[CHGNet 0.3.0 (machine-learned potential)] cubic potassium metatantalate in Pm-3m, (001) plane strained biaxially by -2.4%: strain energy Es = 22.16 meV per atom, mean biaxial stress (tension positive) = -11.67 GPa
[GGA-PBEsol] fluorite cadmium difluoride, (001) plane strained biaxially by +0.8%: strain energy Es = 0.690 meV per atom, mean biaxial stress (tension positive) = 1.573 GPa
[GFN1-xTB (tight binding)] orthorhombic boron nitride in Fmm2, (010) biaxial strain, ε∥ = +3%, ε⊥ = 0: strain energy Es = 51.20 meV per atom, mean biaxial stress (tension positive) = 27.36 GPa
[Tersoff (force field)] 2H-carborundum in P63mc, (10-10) plane strained biaxially by -0.5%: strain energy Es = 0.918 meV per atom, mean biaxial stress (tension positive) = -2.941 GPa
[PET-OMAD-S (machine-learned potential)] cubic Mg3NF3 in Pm-3m, (111) plane strained biaxially by +2.4%: strain energy Es = 9.477 meV per atom, mean biaxial stress (tension positive) = 5.815 GPa
[EAM (force field)] fcc palladium, under +3.38% shear between [110] and [001]: strain energy Es = 3.752 meV per atom, shear stress component = 2.413 GPa
[DFT-LDA] trigonal Al2PAs in P3m1, (0001) biaxial strain, ε∥ = +3.6%, ε⊥ = 0: strain energy Es = 32.06 meV per atom, mean biaxial stress (tension positive) = 6.277 GPa
[PET-MAD-S 1.6 (machine-learned potential)] α-quartz silicon(IV) oxide in P3121, (0001) plane strained biaxially by +3%: strain energy Es = 6.241 meV per atom, mean biaxial stress (tension positive) = 2.461 GPa